First-principles data

Calculations on LuNbO4 (I41/amd, No. 141) with PBEsol yield a formation energy from the elements of -3.12 eV/atom.
Calculations on Sn2Si3C4Ge (P3m1) with rev-vdW-DF2 yield a formation energy from the elements of 0.16 eV/atom.
Calculations on B2 RuTa with rev-vdW-DF2 (remark: doubtful: it includes the strain energy of another functional's geometry) yield a formation energy from the elements of -0.29 eV/atom.
With PBE, we obtain for C2N4Si (Pm, No. 6) (remark: doubtful: it includes the strain energy of another functional's geometry) a formation energy from the elements of 0.13 eV/atom.
With LDA, we obtain for Ca2MnO6Ti (P4/mmm, No. 123) (remark: not the ground state; doubtful: it includes the strain energy of another functional's geometry) a formation energy from the elements of -3.14 eV/atom.
With PBE, we obtain for HfO6Pb2Sn (P4/mmm, No. 123) a formation energy from the elements of -1.97 eV/atom.
With optB86b-vdW, we obtain for CrMoS4 (P-6m2, No. 187) (remark: doubtful: it includes the strain energy of another functional's geometry) a formation energy from the elements of -0.92 eV/atom.
With r2SCAN, we obtain for TiNbSi4 (Amm2) a formation energy from the elements of -0.47 eV/atom.
With rev-vdW-DF2, we obtain for SnCd3Se3Te (P4mm) a formation energy from the elements of -0.42 eV/atom.
With AM05, we obtain for Al4As3P (P3m1, No. 156) a formation energy from the elements of -0.42 eV/atom.
With PBEsol, we obtain for ClFNa6O8Te2 (Fm-3m, No. 225) a formation energy from the elements of -1.60 eV/atom.
Calculations on GaInO4Si (C2/m, No. 12) with PBEsol yield a formation energy from the elements of -1.79 eV/atom.
With PBEsol, we obtain for MgZnSi2O6 (Cm) a formation energy from the elements of -2.35 eV/atom.
Calculations on CaMgO4 (P21/c, No. 14) with PBEsol+D3 (remark: doubtful: it includes the strain energy of another functional's geometry) yield a formation energy from the elements of -2.01 eV/atom.
With PBE, we obtain for HfNbO4 (Cmmm, No. 65) (remark: doubtful: it includes the strain energy of another functional's geometry) a formation energy from the elements of -2.91 eV/atom.
With PET-OMat-S (machine-learned potential), we obtain for Bi2Co2NbSc (R3m, No. 160) a formation energy from the elements of -0.25 eV/atom.